1. KAuTe2 (space group P4/mbm), (100) surface, 12.1 Å film: HSE06 mean nearest-neighbor separation 2.913 angstrom, distance between the top and bottom atomic planes of the slab 10.99 angstrom, minimum interatomic distance 2.657 angstrom
2. Ag2CdGeSTe3 (space group Ama2): r2SCAN formation energy from the elements -0.23 eV per atom
3. Sn3PtS8 (space group P2/m), atomically thin sheet, 1-layer-thick film: SevenNet-l3i5+D3(BJ) (machine-learned potential) formation energy from the elements -0.42 eV per atom
4. Zn2Hg2SeTe3 (space group Cm): PBEsol volume per atom 29.9 A^3/atom
5. Ta2Nb4MoC7 (space group R-3m): LDA electronic density of states near the Fermi level (within about 0.4 eV) 0.396 states/eV per atom
6. KSr2BiO5 (space group Immm): r2SCAN (remark: doubtful) hole effective mass mh* harmonically averaged over directions 2.468 m0
7. LaPTe (space group Pnma), (010) face, 6.0 Å slab: optPBE-vdW (remark: doubtful: it includes the strain energy of another functional's geometry) E_surf 0.98 J m-2
8. kyanite (Al2SiO5) (space group P-1), Hg at the Al position (Hg_Al) (site 2 of 4), 1 in every 8 substituted: r²SCAN+D3(BJ) net μ_spin per cell 1 μB, maximum local spin moment 0.288 μB
9. ZrCu7Al5 (space group Cm), Cd at the Al position (Cd_Al) (next to 5 Al, 8 Cu and 1 Zr), 1 in every 10 substituted: PBEsol substitutional energy 0.95 eV
10. GaGeSb (space group P-3m1), neutral Sb monovacancy (V_Sb), calculated in a cell of 24 atoms: PBEsol electronic density of states near the Fermi level (within about 0.4 eV) 0.166 states/eV per atom
11. Ba2CuGe3 (space group Fmmm): r2SCAN a-axis lattice constant 8.602 angstrom, lattice parameter b 10.01 angstrom, c lattice constant 14.89 angstrom
12. Ta4W2Mo3 (space group P-3m1), (10-10) face, 15.6 Å slab: PBEsol calculated band gap 0.00 eV
13. SrPuO4 (space group R-3m): PBEsol+SOC total magnetic moment per atom 0.30 μB/atom
14. EuIr2Si2 (space group I4/mmm), (100) face, 8.1 Å slab: SevenNet-l3i5 (machine-learned potential) E_surf 1.48 J m-2
15. Ta2Ru (space group P4/mmm), (110) face, 4.5 Å slab: r2SCAN mean nearest-neighbor separation 2.582 angstrom, distance between the top and bottom atomic planes of the slab 2.232 angstrom, minimum interatomic distance 2.541 angstrom
16. MoNi2Cu (space group P4/mmm), (110) face, 7.3 Å slab: mBEEF (remark: doubtful) electronic density of states near the Fermi level (within about 0.2 eV) 0.783 states/eV per atom
17. Ru4Rh3Co5 (space group P3m1), Pt at the Rh position (Pt_Rh) (site 1 of 3), x_Pt = 16.7%: r2SCAN a-axis lattice constant 2.654 angstrom, c lattice constant 24.97 angstrom, mean dopant–neighbour distance over the 12 closest atoms 2.699 angstrom, change in average atomic volume 0.565 %
18. MgBeSe2 (space group Cm), neutral Se monovacancy (V_Se) (next to 1 Be), vs. pure elements, 48 atoms/cell: PET-OMat-S (machine-learned potential) defect formation enthalpy ΔHf 3.65 eV
19. Al8Ge (space group I4/mmm), Ga at the Al position (Ga_Al) (next to 11 Al and 1 Ge), 1 in every 24 substituted: rMS-RPBEl electronic density of states near the Fermi level (within about 0.4 eV) 0.423 states/eV per atom
20. D019 WIr3 (space group P6_3/mmc): r²SCAN+SOC electronic density of states near the Fermi level (within about 0.4 eV) 0.565 states/eV per atom
21. VRh (space group Cmmm), (100) face, 17.3 Å slab: HSE06 (remark: doubtful: it includes the strain energy of another functional's geometry) E_surf 3.26 J m-2
22. SnGeSeTe (space group Cm), Sb at the Se position (Sb_Se), 1 in every 9 substituted: HSE06 calculated energy gap between occupied and unoccupied states 0.000 eV
23. NbW2 (space group Cmmm), (100) face, 9.5 Å slab: PBEsol electronic density of states near the Fermi level (within about 0.2 eV) 0.880 states/eV per atom
24. ScTe (space group P63/mmc), B substituting for Te (site 2 of 2), 1 in 16: HSE06 (remark: doubtful) substitutional energy 1.90 eV